First-principles data

With AM05, we obtain for a Ru atom occupying a Co lattice site in AlCo2Si2 (P-3m1) (1 out of 12) a N(E) within ~0.4 eV of EF of 0.364 states/eV per atom.
With LAK, we obtain for neutral Mg on the Pd site in Pd2PtY3Mg3 (P31m) (54-site supercell) a N(E) within ~0.4 eV of EF of 0.684 states/eV per atom.
With mBEEF, we obtain for a neutral Ag vacancy (site 2 of 3) in Ag5Al (P4/mmm) (24-atom cell) a N(E) within ~0.4 eV of EF of 0.290 states/eV per atom.
With r2SCAN, we obtain for a neutral Pt-site vacancy (site 1 of 2) in Pt3Mo (I4/mmm) (36-site supercell) a N(E) within ~0.4 eV of EF of 0.753 states/eV per atom.
With PBEsol, we obtain for a neutral Al-site vacancy (14-fold site) in Al6Ni2CoRu3 (I4/mmm) (24-site supercell) a N(E) within ~0.4 eV of EF of 0.507 states/eV per atom.
With HSE06, we obtain for a neutral Sn-site vacancy (site 2 of 3) in Sn5Pd2Mg4 (P2/m) (33-site supercell) a N(E) within ~0.4 eV of EF of 0.303 states/eV per atom.
With mBEEF, we obtain for AlNi5SeS (Cmcm) a N(E) within ~0.4 eV of EF of 0.496 states/eV per atom.
Calculations on neutral H in an interstitial position in GaV5B2 (I4/mcm) (32-site supercell) with SCAN+rVV10 yield a N(E) within ~0.4 eV of EF of 0.521 states/eV per atom.
With PBEsol, we obtain for neutral N in an interstitial position in MgCu2-type lanthanum dialuminide (24-site supercell) a N(E) within ~0.4 eV of EF of 0.581 states/eV per atom.
With rVV10, we obtain for an As atom occupying a Te lattice site (next to 3 Ti) in PtTiTe4 (P-3m1) (1 out of 16) (remark: doubtful) a N(E) within ~0.4 eV of EF of 0.449 states/eV per atom.
Calculations on a Ta atom occupying a Nb lattice site in Nb2Sr3O7 (I4/mmm) (1 out of 4) with GAM yield a N(E) within ~0.4 eV of EF of 0.261 states/eV per atom.
With r2SCAN, we obtain for Al7Ag5 (P2/m) a N(E) within ~0.4 eV of EF of 0.321 states/eV per atom.
With HISS, we obtain for a Cu atom occupying a Ni lattice site in NiRh2Sc (P4/mmm) (1 out of 8) a N(E) within ~0.4 eV of EF of 0.651 states/eV per atom.
Calculations on a vanadium atom occupying a Zr lattice site in Ni2ZrSi2 (I4/mmm) (1 out of 5) with r²SCAN+rVV10 yield a N(E) within ~0.4 eV of EF of 0.574 states/eV per atom, a spin polarization near the Fermi level of 0.33 %, a net spin magnetisation per cell of 1.38 Bohr magnetons and a maximum local spin moment of 1.959 Bohr magnetons.
With HSE03, we obtain for an In atom occupying an Al lattice site in AlY4S3 (Cmmm) (1 out of 4) a N(E) within ~0.4 eV of EF of 0.320 states/eV per atom.
With PBEsol, we obtain for a vanadium atom occupying a Ta lattice site in Au4Ta (C2/m) (1 out of 6) a N(E) within ~0.4 eV of EF of 0.654 states/eV per atom, a spin polarization near the Fermi level of 16.50 %, a net spin magnetisation per cell of 3.217 Bohr magnetons and a maximum local spin moment of 2.381 Bohr magnetons.